Ti3Pt2Ga intermetallic (P4/mmm, No. 123) by r2SCAN meta-GGA => bulk modulus 170 GPa
barium strontium lead chloride BaSr2PbCl8 (Pmmm, No. 47) by r2SCAN+rVV10 => quadrupole coupling size (Sr) 1.93 MHz, highest NQR line (Sr) 0.296 MHz, field gradient Vzz (Pb) 2.23 ×10²¹ V/m², field gradient's asymmetry (Pb) 0.07